| formula | space group | system | theory | net μ_spin per cell [μ_B] | largest local magnetic moment (spin contribution) [μ_B] |
|---|---|---|---|---|---|
| MgCoF4 | Cmmm | O substituting for F (next to 1 Co and 2 Mg), under +1% of biaxial strain in the (001) plane ({001} on the underlying tetragonal axes), 12.5% O | WC | 7 | 2.875 |
| LaAgCdP2 | P3m1 | Co substituting for Ag, 1 in 9 | r2SCAN | 2 | 1.881 |